Task: estimate the r2SCAN on HSE06 geometries result for Sc_Hf–Lu_Hf in monoclinic HfO2 (P21/c, No. 14) (charge -1, spin 1/2, about C1 symmetry, nucleus: Lu with 7 O at 2.14 to 2.33 Å, part of the defect, 2.24 Å from the atom with the most spin) (remark: this charge is never the stable one).
Answer: net spin on the atom (in its Voronoi cell) 0.008 electrons

Q: What does r2SCAN on HSE06 geometries give for the point defect Os_Si in 4H-SiC (P63mc, No. 186) (4H polytype, charge -1, spin 1/2, on the hexagonal site of Si, about Cs symmetry, nucleus: Si with 4 C at 1.87 to 1.90 Å, 3.09 Å from the atom with the most spin)?
A: The net spin on the atom (in its Voronoi cell) is 0.036 electrons.